Computed values

Pd2Cd3 (P-3m1, trigonal) by DFT-PBEsol -> elastic modulus C33 191.6 GPa, elastic modulus C44 17.22 GPa, Poisson's ratio (Voigt–Reuss–Hill average) 0.390, polycrystalline longitudinal sound velocity 3.745 km s⁻¹, transverse sound velocity vt of the polycrystalline aggregate 1.593 km s⁻¹, elastic-constant Debye temperature TD 200.4 K
MgIr2Sn2 (P-3m1, trigonal) by DFT-PBEsol -> elastic modulus C33 295.1 GPa, elastic modulus C44 56.95 GPa, Poisson's ratio (Voigt–Reuss–Hill average) 0.316, polycrystalline longitudinal sound velocity 4.345 km s⁻¹, transverse sound velocity vt of the polycrystalline aggregate 2.252 km s⁻¹, elastic-constant Debye temperature TD 283.1 K
Hf3ZrN4 (P4/mmm) by DFT-HSE06 -> elastic modulus C33 582.4 GPa, elastic modulus C44 131.0 GPa, Poisson's ratio (Voigt–Reuss–Hill average) 0.259, polycrystalline longitudinal sound velocity 6.397 km s⁻¹, transverse sound velocity vt of the polycrystalline aggregate 3.647 km s⁻¹, elastic-constant Debye temperature TD 532.6 K
Li5Ag (P-62m, hexagonal) by DFT-PBEsol -> elastic modulus C33 48.87 GPa, elastic modulus C44 9.28 GPa, Poisson's ratio (Voigt–Reuss–Hill average) 0.320, polycrystalline longitudinal sound velocity 3.867 km s⁻¹, transverse sound velocity vt of the polycrystalline aggregate 1.991 km s⁻¹, elastic-constant Debye temperature TD 257.0 K